Simulation summary

[TASK on r2SCAN geometries] P63mc 4H-SiC with 1.56% substitution of C by Bi (7.6×10²⁰ cm⁻³), periodic array of neutral dopants, site beside 4 Si (hexagonal), at the undoped r2SCAN lattice, site symmetry 3m, no spin-orbit coupling (remark: the same calculation in HSE06 missed its lab check; another form is close in energy, and other methods may prefer it): optical effective mass m*_opt from rigidly filling the undoped host's conduction band with as many electrons = 0.407 m_0, ħω_p (unscreened, undoped host in the RBA, equal electron density) = 1.60 eV
[LAK on r2SCAN geometries] Zn-doped AlSb (F-43m, 6.25% of Al sites substituted, 1.1×10²¹ cm⁻³), periodic array of neutral dopants, at the undoped r2SCAN+rVV10 lattice, no spin-orbit coupling (remark: the same calculation in HSE06 missed its lab check): Drude effective mass for an equal density of holes in the rigid bands of the undoped host = 0.446 m_0, unscreened plasma frequency ħω_p (rigid-band model of the undoped host, same hole density) = 1.82 eV
[TASK on r2SCAN geometries] GaAlAs2 (P-4m2) with Si on 3.12% of the Ga sites (3.4×10²⁰ cm⁻³), ordered alloy, periodic array of neutral dopants, at the undoped r2SCAN lattice, no spin-orbit coupling (remark: the same calculation in HSE06 missed its lab check; the sampled k-points may miss some valleys): optical effective mass m*_opt of the dopant-free host with as many extra electrons and a uniform neutralizing background = 0.281 m_0, unscreened plasma frequency of the undoped host with the same number of electrons in a jellium background = 1.30 eV
[HSE06 on r2SCAN geometries] AlAs (F-43m) with Cd on 3.12% of the Al sites (6.8×10²⁰ cm⁻³), periodic array of neutral dopants, at the undoped r2SCAN lattice, no spin-orbit coupling (remark: this method missed its lab check): Drude effective mass for an equal density of holes in the rigid bands of the undoped host = 0.531 m_0, unscreened plasma frequency ħω_p (rigid-band model of the undoped host, same hole density) = 1.33 eV
[HSE06 on r2SCAN geometries] BAs (F-43m) with Mg on 6.25% of the B sites (2.3×10²¹ cm⁻³), periodic array of neutral dopants, at the undoped r2SCAN lattice, no spin-orbit coupling (remark: this method missed its lab check): Drude effective mass for an equal density of holes in the rigid bands of the undoped host = 0.380 m_0, unscreened plasma frequency ħω_p (rigid-band model of the undoped host, same hole density) = 2.88 eV
[TASK on r2SCAN geometries] S_P-doped InAlP₂ (P-4m2) at 3.12% site fraction, 6.8×10²⁰ S/cm³, ordered alloy, periodic array of neutral dopants, at the undoped r2SCAN lattice, no spin-orbit coupling (remark: the same calculation in HSE06 missed its lab check): optical effective mass m*_opt from rigidly filling the undoped host's conduction band with as many electrons = 0.470 m_0, ħω_p (unscreened, undoped host in the RBA, equal electron density) = 1.41 eV
[LAK on r2SCAN geometries] Si3Ge (P-4m2) with Te on 0.521% of the Si sites (1.9×10²⁰ cm⁻³), ordered alloy, periodic array of neutral dopants, site beside 2 Si and 2 Ge, at the undoped r2SCAN lattice, site symmetry mm2, no spin-orbit coupling (remark: the same calculation in HSE06 missed its lab check; another form is close in energy, and other methods may prefer it; the sampled k-points may miss some valleys): optical effective mass m*_opt of the dopant-free host with as many extra electrons and a uniform neutralizing background = 0.444 m_0, unscreened plasma frequency of the undoped host with the same number of electrons in a jellium background = 0.765 eV
[LAK on r2SCAN geometries] InAlP2 (P-4m2) with Be on 3.12% of the Al sites (3.4×10²⁰ cm⁻³), ordered alloy, periodic array of neutral dopants, at the undoped r2SCAN lattice, no spin-orbit coupling (remark: the same calculation in HSE06 missed its lab check): Drude effective mass for an equal density of holes in the rigid bands of the undoped host = 0.636 m_0, unscreened plasma frequency ħω_p (rigid-band model of the undoped host, same hole density) = 0.859 eV
[TASK on r2SCAN geometries] tin-doped AlAs (F-43m) with a dopant concentration of 3.4×10²⁰ atoms/cm³ (1.56% of the aluminum replaced), periodic array of neutral dopants, at the undoped r2SCAN lattice, no spin-orbit coupling (remark: the same calculation in HSE06 missed its lab check; dopant states pin the Fermi level, so the carrier count is an estimate): optical effective mass m*_opt from rigidly filling the undoped host's conduction band with as many electrons = 0.323 m_0, ħω_p (unscreened, undoped host in the RBA, equal electron density) = 0.566 eV
[TASK on r2SCAN geometries] P-4m2 phase of Si₃Ge with bismuth substituted for 1.56% of its germanium atoms (1.9×10²⁰ dopants per cm³), ordered alloy, periodic array of neutral dopants, at the undoped r2SCAN lattice, no spin-orbit coupling (remark: the same calculation in HSE06 missed its lab check; the sampled k-points may miss some valleys): optical effective mass m*_opt of the dopant-free host with as many extra electrons and a uniform neutralizing background = 0.445 m_0, unscreened plasma frequency of the undoped host with the same number of electrons in a jellium background = 0.764 eV